DFT results

Within PBEsol, substitutional Ga on the W site (GaW) in hexagonal WRh3 intermetallic in P6_3/mmc, #194 (16.7% Ga) is found to have an electronic density of states near the Fermi level (within about 0.4 eV) of 0.692 states/eV per atom.
Substitutional Zn on the Ga site (ZnGa) in rhombohedral BaMg2Ag2Ga2 intermetallic in R-3m, #166 (1 in 8) was studied in r2SCAN+D3(BJ), where its electronic density of states near the Fermi level (within about 0.4 eV) equals 0.494 states/eV per atom.
Within r2SCAN+D3(BJ), substitutional S on the P site (SP) (site 4 of 6) in monoclinic gallium aluminum phosphide (GaAl2P3) in Pm, #6 (1 in 12) is found to have a substitutional energy of 0.4 eV.
Within r2SCAN+rVV10, substitutional As on the S site (AsS) (next to 3 Pb and 2 Sn) in orthorhombic lead tin sulfide (Pb3SnS4) in Amm2, #38 (1 in 12) is found to have a net magnetic moment of the simulation cell (spin only) of 0.924 Bohr magnetons and a maximum spin magnetic moment on a single atom of 0.135 Bohr magnetons.
The (001) surface plane of monoclinic lanthanum aluminum germanide (La8Al2Ge) in C2/m, #12 (6.7 Å film) was studied in PET-OMAD-S (machine-learned potential), where its surface energy equals 0.7 J/m2.
The (001) surface of CaCu4P2 in P42/mnm (9.4 Å film) was studied in BLYP (remark: doubtful: it includes the strain energy of another functional's geometry), where its surface energy equals 0.8 J/m2.
tetragonal radium magnesium fluoride (Ra2MgF6) in I4/mmm, #139 was studied in SOGGA, where its me* equals 0.40 m₀.
Within r2SCAN, neutral antisite Se on the Pb sublattice (SePb) in hexagonal lanthanum lead selenide (La5Pb3Se) in P6_3/mcm, #193 (36-atom cell) is found to have an average outward displacement of the defect's nearest neighbors of -0.026 Å and a greatest distance moved by any host atom of 0.082 Å.
monoclinic Fe2Ni5 intermetallic in C2/m, #12 was studied in LDA (remark: doubtful: it includes the strain energy of another functional's geometry), where its enthalpy of formation equals 0.0 eV/atom.
trigonal scandium nickel boride (ScNi2B) in P3_212, #153 was studied in r2SCAN+rVV10, where its calculated energy gap between occupied and unoccupied states equals 0.000 eV.
Zr2TiSiO8 in Pm was studied in r2SCAN, where its calculated electronic band gap equals 2.9 eV.
Within EAM (force field), Zr4CoAg in P4/mmm (remark: without LO-TO splitting) is found to have a highest-frequency Γ mode without LO–TO splitting of 213 cm-1.